## Mn2AlSi (P4/mmm), (110) surface, 6.1 Å film
HISS results
electronic DOS in a window of about ±0.2 eV centered on the Fermi energy: 0.242 states/eV per atom
electron spin polarization in an energy window around EF: -37.18 %
largest local magnetic moment (spin contribution): 3.900 μB

## KBa2BiO5 (Immm)
HISS+SOC results
theoretical lowest direct bandgap: 3.841 eV

## Pt2Cu, thin (0001)-oriented layer, about 13 Å thick, with Ni for the outermost Pt
LDA (VWN) results
electron spin polarization in an energy window around EF: -61.37 %
largest local magnetic moment (spin contribution): 0.623 μB

## CoNiAs (P-62m), (10-10) surface, 5.2 Å film
PBEsol+DMFT results
largest screened d-shell local moment in the paramagnetic phase: 0.586 μB
max. instantaneous d moment: 1.494 μB
quasiparticle mass enhancement: 1.915